First-principles data

- Ca2AsH (space group P4/nmm), (100) surface, 10.9 Å film: DFT (LDA) ionization energy 3.16 eV
- ordered SnS₀.₂Se₀.₈ (space group No. 139), (100) slab, 4.2 Å film: DFT (LDA) ionization energy 5.04 eV